crystal  case  functional  remark  result
reaction Ru(dmpd)* → Ru* + dmpd* on Ru(0001)  dmpd: 2,4-dimethylpentadienyl  RPBE//rev-vdW-DF2  this method puts whole depositions too far uphill  ΔrE for separately adsorbed species 0.05 eV
elementary step Ta(cyclo[CCHCHCHCH])(CO)₄* → Ta(CO)₄* + cyclo[CCHCHCHCH]* over TaSi₂(101̄2) with Si termination  -  rev-vdW-DF2  this method puts whole depositions too far uphill; the surface itself rearranges  ΔrE for separately adsorbed species -0.34 eV
bare C54 TiSi₂(001) surface  reaction MoCl5 → MoCl4* + Cl* at a full inhibitor layer of butylphosphonic acid (bound by BuPO3H2 → PC4H10O3* + H*; 3.8 per nm²), less one molecule per cell,, 1.57 nm² cell  r²SCAN+rVV10  not checked against measurements; other bonds change too; the slab has a lower form  reaction energy with the products still adsorbed, referenced to the separated reactants -3.53 eV
the reaction CCO* → C2* + O* on Rh(211)  -  rev-vdW-DF2  not checked against measurements  ΔrE for separately adsorbed species 0.06 eV
CH₃CHCHC* → CH₂CHCHC* + H* on the Si-terminated Mo₃Si(110) surface  -  RPBE//rev-vdW-DF2  not checked against measurements  ΔrE for separately adsorbed species 0.66 eV
Si(001)-(2×1), bare except at the reaction site  reaction GaCl2* → GaCl* + Cl* (decomposition of an adsorbed fragment; the group's Cl moves to a surface Si atom that is three or more bonds from its site, and its Ga atom bonds to a surface Si atom that is two bonds from its site) at the two atoms of one dimer (Si-GaCl2 and Si-Cl), 2.36 nm² cell  RPBE//r²SCAN+rVV10  not checked against measurements; a state with two lone dangling bonds may have a lower, spin-polarized form; the reference surface isn't in its lowest form  E_rxn -0.53 eV
Al(CH₃)₃F(ads) → Al(CH₃)₃(ads) + F(ads) on the W(110) surface  -  r²SCAN+rVV10//rev-vdW-DF2  this method puts whole depositions too far uphill; a pose with a barely broken bond is lower  ΔrE for separately adsorbed species -0.26 eV
reaction Mo(NH2)(Cp)* → Mo(NH2)* + (Cp)* on Mo/N-terminated β-Mo2N(001)  -  rev-vdW-DF2  this method puts whole depositions too far uphill  ΔrE for separately adsorbed species 0.82 eV
reaction SiOCH(CH2N(CH3)2)(CH3)* → dmap* + Si* on Ni(111)  dmap: 1-dimethylamino-2-propoxide  optB88-vdW//rev-vdW-DF2  not checked against measurements  ΔrE for separately adsorbed species 0.43 eV
step in which adsorbed AlH₃ and adsorbed ScBr₃ react to give adsorbed AlH₃Br and adsorbed ScBr₂ on Al/Sc-terminated Al₃Sc(111)  -  RPBE//rev-vdW-DF2  this method puts whole depositions too far uphill  ΔrE for separately adsorbed species 0.98 eV
the reaction Al(CH3)2F* → Al(CH3)2* + F* on Al/Rh-terminated RhAl(110)  -  optB88-vdW//rev-vdW-DF2  this method puts whole depositions too far uphill  ΔrE for separately adsorbed species 0.85 eV
amorphous Si₃N₄ with surface densities of 4.3 NH₂ and 4.3 NH per nm²  reaction Ru(tmm)(CO)3 → Ru(tmm)(CO)2* + CO (Ru(tmm)(CO)3 = tricarbonyl(trimethylenemethane)ruthenium) at a full inhibitor layer of benzoic acid (bound by PhCOOH + NH2* → C7H5O2* + NH3; 4.3 per nm²), less one molecule per cell,, 1.16 nm² cell  HSE06-D3(BJ)//r²SCAN+rVV10  not checked against measurements; its edge-sharing tetrahedra may be unusually reactive; one patch of a glass that a learned potential made; the slab has a lower form  reaction energy with the products still adsorbed, referenced to the separated reactants 1.73 eV; ΔE, separated reactants → separated products 1.90 eV
the reaction CH3* + O* → CH2* + OH* on Mo(321)  -  r²SCAN+rVV10//rev-vdW-DF2  not checked against measurements  ΔrE for separately adsorbed species 0.69 eV
SiCl₂OH_ads → SiClOH_ads + Cl_ads step on the Ru/Si-terminated surface of CsCl-type RuSi(110)  -  optB88-vdW//rev-vdW-DF2  not checked against measurements  ΔrE for separately adsorbed species 0.48 eV
the reaction AlCpCl2* → AlCpCl* + Cl* on Al-terminated Al3Ta(110)  -  RPBE//rev-vdW-DF2  this method puts whole depositions too far uphill  ΔrE for separately adsorbed species 0.33 eV
reaction Hdmap* → dmap* + H* on Cu(111)  Hdmap: 1-dimethylamino-2-propanol, dmap: 1-dimethylamino-2-propoxide  RPBE//rev-vdW-DF2  not checked against measurements  ΔrE for separately adsorbed species 0.12 eV